{"compound": "bare Pt(111)", "system": "surface Pt atom (bonded to 9 Pt, and to C of the adsorbate; 0.2 Å above the adsorbate-free surface's top heavy atom; one of 2 alike) beside reacted GaEt3 (split into C2H5Ga (on Pt) and 2 × C2H5 (on Pt)), coverage 0.94 per nm²", "method": "RPBE ΔSCF on r2SCAN+rVV10 geometries", "remark": "its lab check passed, but had no case like this; other products may be lower", "EB(Pt 4f7/2) (EF = 0, calibrated to one experimental line) [eV]": 71.43, "Pt 4f7/2 chemical shift referenced to the substrate's own Pt 4f7/2 line [eV]": 0.37}
{"compound": "monoclinic Ga₂O₃", "system": "beryllium-on-gallium substitution, charge 0, spin 1/2, on the Ga site with 4 O at a mean 1.84 Å, about Cs symmetry, nucleus: Be with 3 O at 1.60 to 1.65 Å, part of the defect, 1.98 Å from the atom with the most spin", "method": "DD-PBE0 on HSE06 geometries", "⁹Be isotropic hyperfine interaction constant a [MHz]": 2.03, "⁹Be anisotropic hyperfine parameter b (A∥ = a + 2b) [MHz]": -1.03, "beryllium-9 nuclear quadrupole coupling constant (NQCC) [MHz]": 1.33, "Voronoi spin population of the atom [electrons]": -0.006}
{"compound": "a-InGaZnO (In:Ga:Zn = 1:3:2)", "system": "Ga atom (bonded to 4 O; 3.52 Å from the defect) at interstitial H (charge -1; as H on metal; nearest metals Ga at 1.8 Å, Zn at 1.8 Å, Zn at 2.8 Å, In at 2.9 Å and Ga at 3.1 Å)", "method": "HSE06 on r2SCAN geometries", "remark": "such values missed their lab check; a learned potential made the glass; usually not the lowest form at this charge", "quadrupole interaction constant C_Q of the ⁷¹Ga nucleus [MHz]": -14.1}
{"compound": "single Ag adatom at a close-packed step of Ir(100)", "method": "r2SCAN+rVV10", "remark": "this method missed its lab check on barriers", "Ed on the upper terrace (hop mechanism) [eV]": 0.495, "activation energy for adatom hopping along the foot of the step [eV]": 0.333, "descent saddle-point energy for the hop mechanism, relative to the upper-edge adsorption site [eV]": 0.724, "Ehrlich–Schwoebel barrier for hopping (step-descent saddle energy minus terrace saddle energy) [eV]": 0.230}